{"compound": "orthorhombic Mg5In6Sn", "space_group": "Immm", "method": "r2SCAN", "absorption of a small sphere in water (400 to 700 nm) [μm²/μm³]": 4.9, "absorption of a small sphere in water (700 to 1350 nm) [μm²/μm³]": 1.4}
{"compound": "Ca2Pd2Sn3", "space_group": "C2/m", "method": "r2SCAN", "absorption of a small sphere in water (400 to 700 nm) [μm²/μm³]": 21, "absorption of a small sphere in water (700 to 1350 nm) [μm²/μm³]": 6.5}
{"compound": "tetragonal Mg5Si3", "space_group": "I4/mcm", "method": "r2SCAN", "absorption of a small sphere in water (400 to 700 nm) [μm²/μm³]": 8.2, "absorption of a small sphere in water (700 to 1350 nm) [μm²/μm³]": 4.7}
{"compound": "monoclinic Y4Ge5Si2", "space_group": "P2/m", "method": "r2SCAN", "absorption of a small sphere in water (400 to 700 nm) [μm²/μm³]": 14, "absorption of a small sphere in water (700 to 1350 nm) [μm²/μm³]": 4.1}
{"compound": "CaCo2GeC", "space_group": "Cmcm", "method": "r2SCAN", "absorption of a small sphere in water (400 to 700 nm) [μm²/μm³]": 15, "absorption of a small sphere in water (700 to 1350 nm) [μm²/μm³]": 5.9}
{"compound": "tetragonal Y2Pt3GaAl4", "space_group": "P-4m2", "method": "r2SCAN", "absorption of a small sphere in water (400 to 700 nm) [μm²/μm³]": 23, "absorption of a small sphere in water (700 to 1350 nm) [μm²/μm³]": 5.2}
{"compound": "orthorhombic YRh5Sb2", "space_group": "Immm", "method": "r2SCAN", "absorption of a small sphere in water (400 to 700 nm) [μm²/μm³]": 17, "absorption of a small sphere in water (700 to 1350 nm) [μm²/μm³]": 4.3}
{"compound": "orthorhombic Y6Ag5Bi", "space_group": "Immm", "method": "r2SCAN", "absorption of a small sphere in water (400 to 700 nm) [μm²/μm³]": 22, "absorption of a small sphere in water (700 to 1350 nm) [μm²/μm³]": 7.9}
{"compound": "ZnSnBiSb", "space_group": "R3m", "method": "r2SCAN+rVV10", "absorption of a small sphere in water (400 to 700 nm) [μm²/μm³]": 8.3, "absorption of a small sphere in water (700 to 1350 nm) [μm²/μm³]": 5.0}
{"compound": "tetragonal Ba2BiHfO6", "space_group": "I4/m", "method": "r2SCAN", "absorption of a small sphere in water (400 to 700 nm) [μm²/μm³]": 8.3, "absorption of a small sphere in water (700 to 1350 nm) [μm²/μm³]": 6.5}
{"compound": "orthorhombic Zr3Al", "space_group": "Pmmn", "method": "r2SCAN", "absorption of a small sphere in water (400 to 700 nm) [μm²/μm³]": 13, "absorption of a small sphere in water (700 to 1350 nm) [μm²/μm³]": 4.3}
{"compound": "tetragonal La2RhPd3Si4", "space_group": "P-4m2", "method": "r2SCAN", "absorption of a small sphere in water (400 to 700 nm) [μm²/μm³]": 21, "absorption of a small sphere in water (700 to 1350 nm) [μm²/μm³]": 7.2}
{"compound": "tetragonal LaRu2In2B", "space_group": "P4/mmm", "method": "r2SCAN", "absorption of a small sphere in water (400 to 700 nm) [μm²/μm³]": 14, "absorption of a small sphere in water (700 to 1350 nm) [μm²/μm³]": 6.3}
{"compound": "monoclinic BaSbF", "space_group": "P2_1/m", "method": "r2SCAN+rVV10", "absorption of a small sphere in water (400 to 700 nm) [μm²/μm³]": 24, "absorption of a small sphere in water (700 to 1350 nm) [μm²/μm³]": 3.0}
{"compound": "orthorhombic NbVNi", "space_group": "Imma", "method": "r2SCAN", "absorption of a small sphere in water (400 to 700 nm) [μm²/μm³]": 11, "absorption of a small sphere in water (700 to 1350 nm) [μm²/μm³]": 3.6}
{"compound": "Ag5GaAl6", "space_group": "C2/m", "method": "r2SCAN", "absorption of a small sphere in water (400 to 700 nm) [μm²/μm³]": 9.6, "absorption of a small sphere in water (700 to 1350 nm) [μm²/μm³]": 2.1}
{"compound": "monoclinic ZnSc6Se5", "space_group": "C2/m", "method": "r2SCAN", "absorption of a small sphere in water (400 to 700 nm) [μm²/μm³]": 27, "absorption of a small sphere in water (700 to 1350 nm) [μm²/μm³]": 9.0}
{"compound": "Mg2Au3Zn4", "space_group": "C2/m", "method": "r2SCAN", "absorption of a small sphere in water (400 to 700 nm) [μm²/μm³]": 12, "absorption of a small sphere in water (700 to 1350 nm) [μm²/μm³]": 2.7}
{"compound": "monoclinic Ca3RuGa3", "space_group": "C2/m", "method": "r2SCAN", "absorption of a small sphere in water (400 to 700 nm) [μm²/μm³]": 24, "absorption of a small sphere in water (700 to 1350 nm) [μm²/μm³]": 7.1}
{"compound": "tetragonal Zr4MnCu3", "space_group": "P4/mmm", "method": "r2SCAN", "absorption of a small sphere in water (400 to 700 nm) [μm²/μm³]": 19, "absorption of a small sphere in water (700 to 1350 nm) [μm²/μm³]": 6.5}
{"compound": "cubic ZrNiRhZn", "space_group": "F-43m", "method": "r2SCAN", "absorption of a small sphere in water (400 to 700 nm) [μm²/μm³]": 12, "absorption of a small sphere in water (700 to 1350 nm) [μm²/μm³]": 8.4}
{"compound": "orthorhombic Sr2Pd2Bi", "space_group": "Immm", "method": "r2SCAN+rVV10", "absorption of a small sphere in water (400 to 700 nm) [μm²/μm³]": 19, "absorption of a small sphere in water (700 to 1350 nm) [μm²/μm³]": 7.7}
{"compound": "orthorhombic Rh6AuIn5", "space_group": "Cmmm", "method": "r2SCAN", "absorption of a small sphere in water (400 to 700 nm) [μm²/μm³]": 19, "absorption of a small sphere in water (700 to 1350 nm) [μm²/μm³]": 5.5}
{"compound": "Zr3Ni2RhZn3", "space_group": "P-62m", "method": "r2SCAN", "absorption of a small sphere in water (400 to 700 nm) [μm²/μm³]": 12, "absorption of a small sphere in water (700 to 1350 nm) [μm²/μm³]": 7.2}